DFT results

Ga4AlN4As in I-4m2; MACE-MPA-0 (machine-learned potential) (remark: doubtful: it relaxed to a cell whose proportions differ from the given one's by over 8%); VRH shear modulus G: 50.75 GPa; VRH Young's modulus: 131.0 GPa; elastic stiffness c11: 194.0 GPa; elastic stiffness c12: 35.30 GPa; elastic stiffness c13: 81.76 GPa; elastic stiffness c33: 152.3 GPa
Cs4AuHCl2 in P2/m, under uniaxial strain of +1.5% in the [010] direction; DFT (PBEsol) (remark: without LO-TO splitting); highest optical phonon frequency at Γ: 411 cm-1
LiCuSc2S4 in I-42m; DFT (PBEsol); bulk elastic modulus: 56 GPa
KNa4CuO2Se in P4/mmm, +3% axial strain along [001] at fixed cross-section; DFT (PBEsol); E_strain: 4.579 meV per atom; axial stress under uniaxial loading (tensile positive): 2.230 GPa
W2RuPt in Pmmm; r2SCAN meta-GGA; ΔHf: -0.12 eV per atom
Li2TlPBr6 in R-3; r2SCAN meta-GGA; a-axis lattice constant: 6.692 Å; cell parameter along the c axis: 23.31 Å; D_calc: 4.015 g/cc; mean NN distance: 2.682 Å
PbZn4Se5 in Imm2; DFT (PBEsol); V/N: 24.8 A^3/atom
Ge3Si6C in Cm; GFN1-xTB (tight binding); lowest Γ-point phonon frequency excluding acoustic modes (imaginary reported as negative): 55.29 cm-1
Nb2Sn in Cmmm; HSE06 hybrid DFT; lowest Γ-point phonon frequency excluding acoustic modes (imaginary reported as negative): 94.28 cm-1
Y3ZnHgIn in I4/mmm; DFT-LDA (remark: doubtful: it includes the strain energy of another functional's geometry); ΔHf: -0.51 eV per atom
BaIrSiO6 in P312; MACE-MPA-0 (machine-learned potential); elastic stiffness c44: 33.67 GPa; Poisson's ratio from the Hill-averaged bulk and shear moduli: 0.341; longitudinal sound velocity vl (polycrystalline): 5.115 km s⁻¹; transverse sound velocity vt of the polycrystalline aggregate: 2.512 km s⁻¹; Debye temperature (elastic): 345.2 K
Pb5S4Te in I-4m2; DFT (PBEsol) (remark: without LO-TO splitting); highest optical phonon frequency at Γ: 213 cm-1
V4Co4SiGe3 in P-43m, at p = 4 GPa; DFT (PBEsol); lowest Γ-point phonon frequency excluding acoustic modes (imaginary reported as negative): 154.1 cm-1
SrZrO3 (strontium zirconate) in P2_1/m; DFT (PBEsol); ε∞ (isotropic average): 3.315; long-wavelength index of refraction (isotropic average): 1.821
PdMn3B2 in Fmm2; r2SCAN meta-GGA (remark: without LO-TO splitting); highest optical phonon frequency at Γ: 462 cm-1
ScZrSnN in P-6m2, fixed ScTiSnN cell; r2SCAN meta-GGA; phonon-limited basal-plane resistivity at room temperature: 12.82 μΩ-cm; ρc (phonon-limited, 300 K): 115.3 μΩ-cm; λep: 0.266; electronic mean free path ℓ at room temperature: 11.64 nm